Within r²SCAN+D3(BJ), Se substituting for O (next to 1 Ge and 1 Si) in GeSiN2O in Pc (1 in 8) is found to have a calculated widest gap near the Fermi level of 2.872 eV and a calculated gap between filled and empty levels of 2.872 eV.